Simulation summary

Task: estimate the HSE06 hybrid DFT result for a sheet of Mn2GeI6 (P-31m) (1 layer) (remark: not the ground state).
Answer: largest local magnetic moment (spin contribution) 4.540 μB

Task: estimate the HSE06+SOC result for Co substituting for Al in AgCdAlTe3 (Cm) (1 in 6).
Answer: largest local magnetic moment (spin contribution) 2.449 μB and magnitude of the largest atomic orbital magnetic moment 0.244 μB

Task: estimate the LDA+U result for Ba3Mn2WO9 (P-3m1).
Answer: largest local magnetic moment (spin contribution) 3.923 μB

Task: estimate the HSEsol result for tetragonal Bi2BrO4Pr (P4/mmm, No. 123) (remark: doubtful: the run may have ended in a false, metastable or unconverged electronic or spin state).
Answer: largest local magnetic moment (spin contribution) 1.799 μB